DFT results

We ran optB88-vdW on LiGaW2O8 (space group P2/c) (strained +4.5% in shear between [001] and [010]) and found that its calculated E_gap is 3.17 eV.
When Ir2Al9 (space group P21/c) is calculated with r2SCAN+rVV10, the D(E) averaged from about 0.4 eV below to about 0.4 eV above EF is 0.208 states/eV per atom.